Task: estimate the DFT-PBEsol result for PbCrO4 [Cmmm].
Answer: lattice constant a 6.667 Å, lattice constant b 6.711 Å, lattice constant c 3.131 Å, density 7.661 g/cm³, mean distance to the nearest neighbour 1.949 Å and shortest distance between two atoms 1.892 Å
In experiments on PbCrO4 (crocoite, P21/c), the density is 6.108 g/cm³ (calculated from X-ray cell).

Q: What does DFT-PBEsol give for tetragonal Na₂SeSiZn₂ [P4mm, No. 99]?
A: The lattice constant a is 4.165 Å, the lattice constant c is 7.077 Å, the density is 3.839 g/cm³, the mean distance to the nearest neighbour is 2.674 Å and the mean distance from Si to its 4 nearest neighbours is 2.436 Å.

Q: What does DFT-r2SCAN give for rhombohedral MoNaO₂ [R3̄m, No. 166]?
A: The lattice constant a is 2.836 Å, the lattice constant c is 17.69 Å, the density is 6.100 g/cm³, the mean distance to the nearest neighbour is 2.167 Å and the shortest distance between two atoms is 2.130 Å.
As measured, MoNaO2 (R-3m) has a = 2.92, c = 17.12 Å (α-NaFeO2 type).

Task: estimate the DFT-PBE result for cubic potassium hexachloropalladate(IV) [Fm3̄m, No. 225].
Answer: lattice constant a 9.951 Å
In the lab, K2PdCl6 (Fm-3m) shows a = 9.637 Å (K2PtCl6 type).

Task: estimate the PBE+D3(BJ) result for a P-for-S substitution in trigonal Hf₂SSeTe₂ [P3m1, No. 156] (1/4 substitution).
Answer: lattice constant a 3.756 Å, lattice constant c 12.80 Å, mean distance from the doped site to its 3 nearest neighbours 2.553 Å and change in volume per atom 0.612 %

Q: What does DFT-PBE give for Al substituting for Ge (site 2 of 3) in Ge3Si7 [R3m] (1 in 9)?
A: The lattice constant a is 3.931 Å, the lattice constant c is 48.28 Å, the mean distance from the doped site to its 4 nearest neighbours is 2.444 Å and the change in volume per atom is 0.449 %.

Task: estimate the DFT-PBE result for an In-for-Mg substitution in rhombohedral magnesium silicon nitride [R3̄m, No. 166] (1/7 substitution).
Answer: lattice constant a 2.885 Å, lattice constant c 15.03 Å, mean distance from the doped site to its 6 nearest neighbours 2.295 Å and change in volume per atom 4.920 %

Q: What does DFT-r2SCAN give for a Ru-for-Ta substitution (site 2 of 2) in orthorhombic N₂TaW [Pmm2, No. 25] (1/6 substitution)?
A: The lattice constant a is 2.870 Å, the lattice constant b is 8.682 Å, the lattice constant c is 5.036 Å, the mean distance from the doped site to its 6 nearest neighbours is 2.339 Å and the change in volume per atom is -0.073 %.

Task: estimate the DFT-PBEsol result for tetragonal Ge₅HfN₈ [I4̄, No. 82].
Answer: lattice constant a 6.956 Å and lattice constant c 6.907 Å

Q: What does PBE+D3(BJ) give for an As-for-Se substitution in trigonal vanadium diselenide [P3̄m1, No. 164] (1/18 substitution)?
A: The lattice constant a is 3.297 Å, the lattice constant c is 5.898 Å, the mean distance from the doped site to its 3 nearest neighbours is 2.497 Å and the change in volume per atom is -1.404 %.

Q: What does DFT-PBE give for an Al-for-Ga substitution in spinel zinc gallate [Fd3̄m, No. 227] (1/8 substitution)?
A: The lattice constant a is 8.417 Å, the mean distance from the doped site to its 6 nearest neighbours is 1.949 Å and the change in volume per atom is -1.166 %.

Q: What does DFT-PBE give for TaNbC2 [P-6m2]?
A: The lattice constant a is 3.144 Å and the lattice constant c is 10.73 Å.

Q: What does DFT-PBE give for monoclinic Si₄Sn [Cm, No. 8]?
A: The lattice constant a is 13.35 Å, the lattice constant b is 4.025 Å and the lattice constant c is 9.854 Å.

Task: estimate the DFT-PBEsol result for trigonal Ge₂Si₃Sn [P3m1, No. 156].
Answer: lattice constant a 4.029 Å and lattice constant c 19.77 Å

Task: estimate the DFT-r2SCAN result for P substituting for Ge in Sn5Ge3 [P-43m] (1 in 12).
Answer: lattice constant a 6.248 Å, mean distance from the doped site to its 4 nearest neighbours 2.659 Å and change in volume per atom 0.267 %

Task: estimate the DFT-PBEsol result for a Ga-for-Ge substitution in rhombohedral Co₄GeSi₃ [R3, No. 146] (1/4 substitution).
Answer: lattice constant a 6.252 Å, lattice constant c 7.726 Å, mean distance from the doped site to its 13 nearest neighbours 2.560 Å and change in volume per atom 0.059 %